crystal; symmetry; case; theory; computed largest spacing between adjacent energy levels near the Fermi level [eV]; computed E_gap (HOMO-LUMO) [eV]; expt.
trigonal Ba5Nb4O15; P-3m1; -; DD-r²SCANH; 4.918; 4.918; band gap 3.85 eV (layered perovskite)
trigonal CaBi2O6; P-31m; neutral interstitial He atom, 27-atom supercell; DD-PBE0; 3.219; 3.219; -